- intermetallic In5Sn2 in No. 12: PBEsol (remark: doubtful) density of states within about 0.2 eV of the Fermi level 0.450 states/eV per atom
- KLiAuAs (potassium lithium gold arsenide) in No. 160, on the lattice of KLiTlAs: r2SCAN mean distance to the nearest neighbour 2.762 Å, mean distance from the Au site to its 6 nearest neighbours 2.590 Å
- La4TiAsTe2 in No. 10: PBEsol net magnetic moment 0.38 μB/atom
- HfS2 (hafnium sulfide) in No. 164, on the lattice of PtS2: r2SCAN+D3(BJ) bulk modulus 115 GPa
- Mg2Sc6O (magnesium scandium oxide) in No. 225: r2SCAN lattice constant a 9.097 Å, density 2.950 g/cm³, mean distance to the nearest neighbour 2.448 Å, shortest distance from Mg to its first shell of neighbours 3.216 Å, longest distance from Mg to its first shell of neighbours 3.216 Å
- intermetallic Ta16AgAu in No. 12: PBEsol density of states within about 0.4 eV of the Fermi level 0.853 states/eV per atom
- Y3CoAlS7 in P63: SevenNet-0 (machine-learned potential) volume 20.4 Å³/atom
- CdSnBe2Te4 (cadmium tin beryllium telluride) in No. 5: PBEsol formation energy -0.20 eV/atom
- Hf5W2 in R-3m: optB88-vdW (remark: doubtful: it includes the strain energy of another functional's geometry) formation energy 0.12 eV/atom
- YLu2Ag3 in P4/mmm: SevenNet-l3i5 (machine-learned potential) volume 23.2 Å³/atom
- Mn3Si2 (manganese silicide) in No. 166: PBEsol density 6.003 g/cm³, mean distance to the nearest neighbour 2.393 Å, lattice constant a 4.899 Å, lattice constant c 17.64 Å, mean distance from the Mn site to its 11 nearest neighbours 2.443 Å
- intermetallic HgAg4 in No. 71: r2SCAN bulk modulus 92 GPa
- BaPdS2 (barium palladium sulfide) in No. 63: PBE0 calculated smallest direct gap 2.153 eV
- Co8Li3ZnGe4 (cobalt lithium zinc germanide) in No. 139: r2SCAN bulk modulus 136 GPa
- Cl in No. 61: rVV10 (remark: doubtful: it relaxed to a cell whose proportions differ from the given one's by over 8%) mean electron effective mass 1.37 m_e
- Li8Cu in I4/mmm, +1% biaxial strain in the (100) plane: PET-OMat-S (machine-learned potential) volume 17.7 Å³/atom
- TlNiF3 (thallium nickel fluoride) in No. 221, on the lattice of TlPdF3: PBEsol+DMFT largest lasting moment of a d shell in the paramagnet 1.948 μB, largest instantaneous moment of a d shell 1.961 μB
- La2RhPt3Si4 in P-4m2: r2SCAN formation energy -1.20 eV/atom
- intermetallic TaRh2Al5 in No. 8: r2SCAN density 7.251 g/cm³, mean distance to the nearest neighbour 2.546 Å, lattice constant a 18.42 Å, lattice constant b 2.932 Å, lattice constant c 4.432 Å, β of the conventional cell 93.28 °
- ordered CuZn0.5Cd0.5GaS3 in No. 1, -2.4% biaxial strain in the (001) plane: r2SCAN hole mass (harmonic mean over directions) 0.544 m_e, energy relative to the unstrained cell 11.33 meV/atom, mean in-plane stress, positive in tension -3.902 GPa
- In2GaS (indium gallium sulfide) in No. 63: r2SCAN volume 22.5 Å³/atom
- intermetallic Fe8Cd in No. 139: PET-OMat-S (machine-learned potential) shear modulus (Hill average) 57.54 GPa, Young's modulus (Hill average) 149.8 GPa, elastic constant C11 165.8 GPa, elastic constant C12 113.0 GPa, elastic constant C13 101.4 GPa, elastic constant C33 172.8 GPa
- thortveitite-type Sc2Ge2O7 in C2/m: rigid-ion Morse (force field) volume 12.6 Å³/atom
- CH4N2Se in No. 18: rVV10 volume 11.8 Å³/atom
- intermetallic FePd6Ni2 in No. 69, -1.2% biaxial strain in the (001) plane: PBEsol density of states within about 0.2 eV of the Fermi level 0.891 states/eV per atom, spin polarisation near the Fermi level -53.35 %, largest spin moment on one atom 3.140 μB, energy relative to the unstrained cell 3.090 meV/atom, mean in-plane stress, positive in tension -3.149 GPa
- intermetallic Nb3Ga4 in No. 71: mBEEF density of states within about 0.2 eV of the Fermi level 0.417 states/eV per atom
- anatase TiO2, +0.75% shear strain between [001] and [110]: MACE-MPA-0 (machine-learned potential) energy relative to the unstrained cell 0.110 meV/atom, shear stress 0.404 GPa
- intermetallic NiAl4 in No. 87, +1.2% biaxial strain in the (001) plane: LDA calculated band gap 0.00 eV
- intermetallic AgCrRh2 in No. 123: r2SCAN (remark: doubtful: a missing or small moment may come from starting with too little spin, or none) bulk modulus 198 GPa
- Y3Co4As4 (yttrium cobalt arsenide) in No. 71: PBEsol+DMFT calculated band gap 0.00 eV
- InSiP in No. 160: PET-OMat-S (machine-learned potential) shear modulus (Hill average) 37.39 GPa, Young's modulus (Hill average) 94.08 GPa, elastic constant C11 114.0 GPa, elastic constant C12 41.86 GPa, elastic constant C13 32.92 GPa, elastic constant C33 141.3 GPa
- Sb2STe2 in Cm: LDA hole mass (harmonic mean over directions) 0.357 m_e